Crystal	Space group	Case	Functional	Remark	Principal ¹⁷⁷Hf hyperfine value (smallest in size) [MHz]	Principal ¹⁷⁷Hf hyperfine value (middle in size) [MHz]	Principal ¹⁷⁷Hf hyperfine value (largest in size) [MHz]
monoclinic HfO2	P21/c	W on Hf's site next to a vacancy of O, charge -2, spin 1, on the O site with 3 Hf at a mean 2.08 Å, about C1 symmetry, nucleus: Hf with 7 O at 2.04 to 2.25 Å, 3.83 Å from the atom with the most spin	DFT-HSE06	hardly checked against measurements for such a metal; the ground state is unsure; the isotropic part lacks core polarization	5.74	6.26	6.67